Calculated properties

* monoclinic MnCo2O6 in #12: r2SCAN+U+rVV10 electron effective mass m* (in-plane) 3.3 mₑ, m_e* (DOS) 2.4 mₑ, effective density of states for electrons at T = 300 K 9.4e+19 cm⁻³, energy of the next same-spin conduction band above the lowest conduction band 0.25 eV, opposite-spin CB edge relative to the overall CB minimum 0.13 eV, effective hole mass 2.3 mₑ